Calculated properties

ordered CuS0.5Te0.5 (#156) / PET-OMAD-S (machine-learned potential) / Voigt–Reuss–Hill shear modulus 10.46 GPa / Hill-averaged Young's modulus 29.97 GPa / elastic stiffness constant C11 81.81 GPa / elastic stiffness constant C12 67.16 GPa / elastic stiffness constant C13 67.59 GPa / elastic stiffness constant C33 112.0 GPa
Ag5 Cu1 Ga1 Sn1 (#25) / PET-OMat-S (machine-learned potential) / Voigt–Reuss–Hill shear modulus 15.81 GPa / Hill-averaged Young's modulus 44.48 GPa
rock-salt BaSe (Fm-3m), at 0.5 GPa / PET-OMat-S (machine-learned potential) / Voigt–Reuss–Hill shear modulus 21.19 GPa / Hill-averaged Young's modulus 53.44 GPa / elastic stiffness constant C11 83.92 GPa / elastic stiffness constant C12 13.97 GPa / elastic stiffness constant C44 14.97 GPa
Hf2RuVO8 (Cmm2) / MACE-MPA-0 (machine-learned potential) / Voigt–Reuss–Hill shear modulus 78.64 GPa / Hill-averaged Young's modulus 208.4 GPa / Voigt-Reuss-Hill Poisson ratio ν_VRH 0.325 / isotropic aggregate VP 6.357 km s⁻¹ / polycrystalline transverse sound velocity 3.239 km s⁻¹ / elastic Debye temperature θD 475.2 K
Al9 Nb1 Ta2 (#12) / MACE-MPA-0 (machine-learned potential) / Voigt–Reuss–Hill shear modulus 116.6 GPa / Hill-averaged Young's modulus 281.8 GPa / Voigt-Reuss-Hill Poisson ratio ν_VRH 0.209 / isotropic aggregate VP 7.087 km s⁻¹ / polycrystalline transverse sound velocity 4.300 km s⁻¹ / elastic Debye temperature θD 569.7 K
Ru2Co2PtAl5 (P4mm) / MACE-MPA-0 (machine-learned potential) / Voigt–Reuss–Hill shear modulus 99.69 GPa / Hill-averaged Young's modulus 255.1 GPa / elastic stiffness constant C11 299.6 GPa / elastic stiffness constant C12 136.9 GPa / elastic stiffness constant C13 135.5 GPa / elastic stiffness constant C33 321.3 GPa
Ge1 Hf1 O4 (#30) / MACE-MPA-0 (machine-learned potential) (remark: doubtful: it relaxed to a cell whose proportions differ from the given one's by over 8%) / Voigt–Reuss–Hill shear modulus 79.10 GPa / Hill-averaged Young's modulus 212.9 GPa / Voigt-Reuss-Hill Poisson ratio ν_VRH 0.346 / isotropic aggregate VP 6.323 km s⁻¹ / polycrystalline transverse sound velocity 3.071 km s⁻¹ / elastic Debye temperature θD 470.7 K
Al2 Ga1 O6 Sc1 (#8) / MACE-MPA-0 (machine-learned potential) / Voigt–Reuss–Hill shear modulus 75.57 GPa / Hill-averaged Young's modulus 196.3 GPa / Voigt-Reuss-Hill Poisson ratio ν_VRH 0.299 / isotropic aggregate VP 8.075 km s⁻¹ / polycrystalline transverse sound velocity 4.323 km s⁻¹ / elastic Debye temperature θD 649.0 K